With MACE-MPA-0 (machine-learned potential), we obtain for SrSc2S3O (space group Cmc21) a V/N of 19.8 A^3/atom. With DFT-LDA, we obtain for YSc2InN4 (space group C2/m) a V/N of 12.0 A^3/atom. Calculations on ordered CdTe0.25Se0.75 (space group #215) with r2SCAN meta-GGA yield a V/N of 30.4 A^3/atom. Calculations on ordered Sr0.5Ca0.5AuGa (space group #12) with SevenNet-0 (machine-learned potential) yield a V/N of 23.9 A^3/atom.